First-principles data

Calculations on a neutral vacant oxygen site in perovskite barium tin oxide with r2SCAN with the RPA's correction yield an energy of a vacancy of O with the RPA's correction of 4.74 eV.
With r2SCAN with the RPA's correction, we obtain for a neutral vacant oxygen site in Cs2Zr(BO3)2 [R-3m] an energy of a vacancy of O with the RPA's correction of 6.82 eV.
With r2SCAN with the RPA's correction, we obtain for a neutral vacant oxygen site in post-perovskite CaRhO3 an energy of a vacancy of O with the RPA's correction of 3.10 eV.
Calculations on a neutral O vacancy in Ruddlesden-Popper Ba2ZrO4 [I4/mmm] with r2SCAN with the RPA's correction yield an energy of a vacancy of O with the RPA's correction of 6.81 eV.
With r2SCAN with the RPA's correction, we obtain for a neutral vacant oxygen site in Bi2Al4O9 [Pbam] an energy of a vacancy of O with the RPA's correction of 5.14 eV.